Computed values

- bare Rh(111), surface Rh atom (bonded to 9 Rh, and to W of the adsorbate; 0.1 Å above the adsorbate-free surface's top heavy atom) beside the adsorbed product of the step WCl5 → WCl4* + Cl*, coverage 1.01 per nm²: r2SCAN on r2SCAN+rVV10 geometries (remark: the product may have lower forms) ground-state Bader charge of Rh -0.18 e, final-state partial charge on Rh from Bader analysis, including the charge of the core hole -0.29 e